DFT results

Formula, Symmetry, System, Method, Result
Ba4Ta2O9, "P6_3/m, #176", "hafnium dopant on a barium site (site 2 of 3), site fraction 1/8", DFT (r2SCAN), a-axis length 5.993 angstrom; c 15.54 angstrom; average distance from the dopant site to its 6 nearest neighbors 2.097 angstrom; atomic volume change ΔΩ/Ω0 -9.209 %
ordered CdS0.5Se0.5, "Pm, #6", -, DFT (r2SCAN), a-axis length 7.351 angstrom; cell parameter along the b axis 4.246 angstrom; c 10.41 angstrom